First-principles data

With RPBE//rev-vdW-DF2, we obtain for AlClF* → AlCl* + F* on the Al-terminated RuAl(100) surface an activation barrier from the adsorbed reactant of 0.56 eV.
With r2SCAN+rVV10, we obtain for lone Pt adatom on a suspended h-BN sheet, one layer thick, with one SW defect (adsorption site on approach from below) (remark: this method missed its lab check; the atom heals the defect) a height above the sheet's mid-plane of -2.01 Å.
Calculations on W-site La at the energy barrier top for 1/2[11-1] shear on (112) in W (Im-3m, cubic) with RPBE on r2SCAN geometries (remark: not checked against measurements) yield a segregation energy (on the site nearest the fault plane, negative if bound) of -1.738 eV.
Calculations on a fluorine dopant on an arsenic site (F_As) in cubic AlAs (1×10²⁰ cm⁻³ neutral defects, fluorine relaxed off-site into a vacancy–interstitial-like configuration) with HSE06 (partly with r2SCAN force constants) + T-matrix and Boltzmann transport (remark: the same calculation in r2SCAN missed its lab check) yield a mean phonon-defect scattering rate (0.5 THz) of 0.055 ns⁻¹, a mean phonon-defect scattering rate (1 THz) of 1.0 ns⁻¹, a mean phonon-defect scattering rate (1.5 THz) of 7.2 ns⁻¹, a mean phonon-defect scattering rate (2 THz) of 43 ns⁻¹, a mean phonon-defect scattering rate (3 THz) of 74 ns⁻¹ and a mean phonon-defect scattering rate (4 THz) of 95 ns⁻¹.
With r2SCAN+rVV10 on rescaled r2SCAN geometries, we obtain for the bound H–vacancy pair, with the vacancy on the Si site, in IrSi (iridium silicide) (Pnma, orthorhombic) (remark: not checked against measurements) a log10 of the vacancies per host atom needed to trap half of the H (100 °C) of -15.7, a log10 of the vacancies per host atom needed to trap half of the H (400 °C) of -8.6 and a log10 of the vacancies per host atom needed to trap half of the H (800 °C) of -5.2.
Calculations on cyclo[C(CCH3)CCHCHCH]* → cyclo[C(CCH2)CCHCHCH]* + H* on Al/Ni-terminated NiAl(110) with harmonic transition-state theory on RPBE//rev-vdW-DF2 yield a log10 of the forward rate constant in s⁻¹ (200 °C) of 5.9, a log10 of the forward rate constant in s⁻¹ (300 °C) of 7.1, a log10 of the forward rate constant in s⁻¹ (400 °C) of 8.0 and a log10 of the backward rate constant in s⁻¹ (300 °C, per site at unit coverages) of 8.1.
With a collision-limit estimate on ωB97M-V//PBE0-D3(BJ) with Lindemann falloff, we obtain for the gas-phase reaction Co(acac)3 → Co(acac)2 + acac (acac: acetylacetonate) (remark: not checked against measurements; the products need a change of spin) a log10 of an upper bound on the rate constant in s⁻¹ (300 °C, in 100 Pa of N2) of 6.5.
With transition-state theory with Eckart tunneling on PBE0-D3(BJ)//ωB97X-D3(BJ), we obtain for the gas-phase reaction between Al(C2H5)3 and OH yielding Al(C2H4)(C2H5)2 and H2O by abstraction (remark: in ωB97M-V at 300 °C it's limited by collisions, so only an upper bound; overstated, as the saddle lies below the reactants; the pair may be trapped as a complex) a log10 of the rate constant in cm³ molecule⁻¹ s⁻¹ (100 °C, high-pressure limit) of -9.2, a log10 of the rate constant in cm³ molecule⁻¹ s⁻¹ (200 °C, high-pressure limit) of -9.2, a log10 of the rate constant in cm³ molecule⁻¹ s⁻¹ (300 °C, high-pressure limit) of -9.1 and a log10 of the rate constant in cm³ molecule⁻¹ s⁻¹ (400 °C, high-pressure limit) of -9.1.
With binary-encounter-Bethe (BEB) theory on Hartree-Fock orbitals with an ωB97M-V threshold, we obtain for gaseous PBr3 (name: phosphorus tribromide) (remark: not checked against measurements) a peak total electron-impact ionization cross section of 14.7 Å² and an electron energy at the peak of the ionization cross section of 62 eV.
Calculations on an O atom (bonded to 2 In and 2 Zn at 1.93 to 2.24 Å) in amorphous In-Ga-Zn oxide (In:Ga:Zn = 5:1:6) (defect-free, quenched sample 2) with HSE06 on r2SCAN geometries (remark: such values missed their lab check; a learned potential made the glass; the sign means little, as η is near 1) yield a quadrupole coupling C_Q of ¹⁷O of 2.26 MHz.
With r2SCAN+rVV10, we obtain for AlH3(NMe3) adsorbed on α-cristobalite SiO2(101) with 4.9 single silanols per nm² (not dissociated, surface concentration 0.61E14 cm-2) a shortest nonbonded distance from adsorbate H to surface H of 1.61 Å, a largest change in Al-N bond length on adsorption of -0.045 Å and a largest change in Al-H bond length on adsorption of 0.016 Å.
Calculations on an O atom (bonded to C and P; one of 3 alike) of gaseous trimethoxyphosphine (P(OMe)3) (free gas-phase molecule) with r2SCAN on r2SCAN+rVV10 geometries yield a Bader charge of O (ground state) of -1.33 e, a Bader charge of O (with the core hole, counting its charge) of -0.76 e and a range of the initial-state O 1s shifts over the like atoms (highest less lowest) of 0.05 eV.
Calculations on the Ba-Cu-Ga compound BaCu2Ga (R-3m, rhombohedral) (r²SCAN geometry) with LAK yield a mean Fermi velocity of 8.00 ×10⁵ m/s.
Calculations on the gas-phase reaction Hf(NMe2)3(OAc) → Hf(NMe2)3 + OAc with ωB97M-V//PBE0-D3(BJ) (remark: not checked against measurements; the functionals disagree widely) yield a bond dissociation enthalpy at 298 K of 579.1 kJ/mol, a Gibbs energy of reaction at 298 K and 1 bar of 522 kJ/mol, a Gibbs energy of reaction at 500 K and 1 bar of 482 kJ/mol and a Gibbs energy of reaction at 700 K and 1 bar of 443 kJ/mol.
With DFT (r2SCAN), we obtain for fcc Ir Σ11 (113)[1-10] symmetric tilt grain boundary containing S solute (substitutional at the most open Ir site, one solute per 0.86 nm²) (remark: this method missed its lab check) a segregation energy from a substitutional site in bulk Ir (negative if bound) of -0.48 eV.
With PBEsol ΔSCF on r2SCAN+rVV10 geometries, we obtain for an Al atom (bonded to 2 C and Cl, and to O of the surface) of intact adsorbed AlMe2Cl on Al2O3 (amorphous, bare surface) (surface concentration Γ = 0.90 nm⁻²) (remark: not checked against measurements; one small patch, and a learned potential made the glass; at best metastable, as a reacted form is lower) a core-level Al 2p3/2 binding-energy shift (relative to Al bonded to 2 C and Cl in gaseous AlMe2Cl) of -1.36 eV.
Calculations on F substituting for O at the 180° domain wall on (010) in ferroelectric orthorhombic (Pca2_1) Hf0.5Zr0.5O2 (unchanged tetragonal pattern, no offset of the polar layers, alternating (001) cation layers, defect of charge +1 at (0.25, 0.75, 0.25) in the nonpolar parent's unit cell, 3-coordinated O site, one defect per 53 Å² of domain wall) with PBEsol on r2SCAN+rVV10 geometries (remark: not checked against measurements; uncorrected for its images' field, which can attract the wall) yield a binding energy to the wall (positive if they attract) of -0.002 eV and a size of its energy difference between the two domains of 0.012 eV.
Calculations on the reaction ScCp2Cl* + H* → ScCpCl* + CpH* on Sc/Si-terminated ScSi(010) (axes c < a < b) with optB88-vdW//rev-vdW-DF2 (remark: this method puts whole depositions too far uphill; the program warned about an electronic state) yield a reaction energy (each species adsorbed separately) of 0.99 eV.
Calculations on gaseous SbClBr (name: bromochloroantimony) with ωB97X-D3(BJ) yield a zero-point energy of 0.048 eV.
Calculations on anatase TiO2 with 1 Pb for Ti and 2 interstitial H in 8 formula units (lowest arrangement found, stress-free) with HSE06 on r2SCAN+rVV10 geometries (remark: the same calculation in r2SCAN+rVV10 missed its lab check; these methods wrongly put other TiO2 phases below rutile) yield an energy relative to the rutile phase of -117.5 meV per formula unit.
Calculations on the gas-phase reaction Al(MeCp)3 → Al(MeCp)2 + MeCp with ωB97M(2)//PBE0-D3(BJ) (remark: not checked against measurements) yield a bond dissociation enthalpy at 298 K of 269.7 kJ/mol.
Calculations on the midpoint of the slip by 1/2[1-11] on (110) in a random bcc Mo0.75Ta0.25 alloy (without segregation) with DFT (r2SCAN) (remark: rough) yield an expansion normal to the fault of 0.19 Å.
Calculations on adsorbed (CH3)3CN on Mo(321) with rev-vdW-DF2 (remark: this method missed its lab check) yield a formation energy (against CH4(g), NH3(g) and H2(g)) of 0.82 eV.
Calculations on the gas-phase reaction GaMe3(CO) → GaMe3 + CO with PBE0-D3(BJ) (remark: this method missed its lab check) yield a bond dissociation enthalpy at 298 K of 18.6 kJ/mol and a reaction entropy at 298 K and 1 bar of 131 J/(mol K).